Calculated properties

Formula & Space group & Case & Method & Remark & Result \\
\hline
alpha-quartz silicon dioxide & P3₂21 & O–O complex (Oᵢ–Oᵢ), energetically preferred configuration in each charge state & HSEsol & not checked against measurements & (-/2-) defect level above the top of the valence band 5.19 eV; pressure coefficient of the (-1/-2) charge transition level with respect to the valence band edge -44 meV/GPa; ∂(E_CBM − ε(-1/-2))/∂P 148 meV/GPa \\
a-InGaZnO₄ at a low density of 5.53 g/cm³ & - & In atom (bonded to 5 O and 1 H; to 6 O without the defect; 1.89 Å from the defect) at interstitial H (charge -1; as H on metal; nearest metals Zn at 1.7 Å, In at 1.9 Å, Zn at 2.9 Å, In at 2.9 Å and In at 3.4 Å) & DFT-r2SCAN & not checked against measurements; a learned potential made the glass; usually not the lowest form at this charge; without the cell's charged background, about 0.2 eV higher per unit of positive charge; with the core hole its sign may differ & In 1s binding energy shift without final-state effects, relative to the In average in the defect-free film 0.17 eV; initial-state ΔBE(In 1s) vs. the same atom without the defect 0.04 eV \\